First-principles data

ordered KCl0.5Br0.5 (C2/m) ([100], [010] shear strain component = +4.5%) was studied in optB88-vdW, where its hole conductivity effective mass (directional harmonic mean) equals 1.579 mₑ, its E_strained − E_unstrained equals 3.964 meV atom⁻¹ and its shear stress equals 0.857 GPa.
Within GLLB-SC, cubic CdS (F-43m) ((110) biaxial strain, ε = +1.5%) is found to have a hole conductivity effective mass (directional harmonic mean) of 0.402 mₑ. Measurements on unstrained CdS (wurtzite, zincblende) find a hole mass of 0.8 m_e (300 K).
Within r2SCAN+D3(BJ), YSc2InN4 (I-4m2) is found to have a hole conductivity effective mass (directional harmonic mean) of 0.426 mₑ.
Within rev-vdW-DF2, a sheet of WS2 is found to have a hole conductivity effective mass (directional harmonic mean) of 0.415 mₑ and a mean 2D Young's modulus of 147.2 N/m.
Within PBEsol, NaPdPSe4 (I4/mcm) ((100) biaxial strain, ε = -0.5%) is found to have a hole conductivity effective mass (directional harmonic mean) of 1.039 mₑ, an E_strained − E_unstrained of 0.333 meV atom⁻¹ and an average in-plane stress (tensile positive) of -0.329 GPa.
Within GLLB-SC, orthorhombic tridymite (SiO2) (C2221) (+3% axial strain in the [010] direction) (remark: doubtful) is found to have a hole conductivity effective mass (directional harmonic mean) of 5.907 mₑ.
Within r2SCAN, In6PAs5 (P3m1) (remark: doubtful: the gap is so narrow that the bands may be inverted) is found to have a hole conductivity effective mass (directional harmonic mean) of 0.051 mₑ.
Within PBEsol, ZnAl2ZrN4 (Pm) (remark: doubtful) is found to have a hole conductivity effective mass (directional harmonic mean) of 2.237 mₑ.